Computed values

Q: What does PBE0 give for a pair made of carbon substituting for nitrogen and magnesium substituting for boron (C_N–Mg_B) in hexagonal BN (remark: C_N–Mg_B(-1) has rearranged away from the named sites)?
A: The E_bind for C_N (q = 0) + Mg_B (q = -1) ⇌ (C_N-Mg_B) (q = -1) (> 0 is attractive) is 0.66 eV.

Q: What does HSE06 give for a pair made of a hafnium vacancy and the hydrogen interstitial (V_Hf–H_i) in hafnon (HfSiO4) (remark: the host may rearrange around v_Hf–H_i(+2); the host may rearrange around v_Hf(+1))?
A: The E_bind for V_Hf (q = +1) + H_i (q = +1) ⇌ (V_Hf-H_i) (q = +2) (> 0 is attractive) is 1.54 eV.

Task: estimate the r2SCAN result for Hf on In's site next to a vacancy of Ga in InGaZnO4 (P2/m) (an ordered alloy) (remark: the host may rearrange around Hf_In–v_Ga(+1); Hf_In–v_Ga can rearrange into a lower defect; the host may rearrange around v_Ga(0); v_Ga can rearrange into a lower defect).
Answer: E_bind for Hf_In (q = +1) + V_Ga (q = 0) ⇌ (Hf_In-V_Ga) (q = +1) (> 0 is attractive) 0.31 eV

Task: estimate the r2SCAN result for a pair made of carbon substituting for oxygen and gallium substituting for aluminum (C_O–Ga_Al) in alpha-Al2O3.
Answer: E_bind for C_O (q = 0) + Ga_Al (q = 0) ⇌ (C_O-Ga_Al) (q = 0) (> 0 is attractive) 0.34 eV

Q: What does r2SCAN give for a pair made of germanium substituting for indium and zirconium substituting for indium (Ge_In–Zr_In) in bixbyite In2O3?
A: The E_bind for Ge_In (q = +1) + Zr_In (q = +1) ⇌ (Ge_In-Zr_In) (q = +2) (> 0 is attractive) is -0.29 eV.

Q: What does PBE0 give for Ba on Hf's site next to interstitial F in monoclinic HfO2 (P21/c) (remark: Ba_Hf–F_i can rearrange into a lower defect; the host may rearrange around Ba_Hf(0); F_i can rearrange into a lower defect)?
A: The E_bind for Ba_Hf (q = 0) + F_i (q = -1) ⇌ (Ba_Hf-F_i) (q = -1) (> 0 is attractive) is 1.83 eV.

Task: estimate the HSE06 result for a pair made of silicon substituting for hafnium and silicon substituting for hafnium (Si_Hf–Si_Hf) in monoclinic HfZrO4 (Pc, no. 7) (ordered mixed crystal).
Answer: E_bind for Fermi energy at mid-gap (> 0 is attractive) 0.84 eV and E_bind for neutral defects (> 0 is attractive) 0.84 eV

Q: What does HSE06 give for La on Zr's site next to Ta on Zr's site in monoclinic ZrO2 (P21/c) (remark: the host may rearrange around La_Zr–Ta_Zr(+2); the host may rearrange around La_Zr(+2))?
A: The E_bind for Fermi level at the host's own trapped hole's level (> 0 is attractive) is -0.02 eV.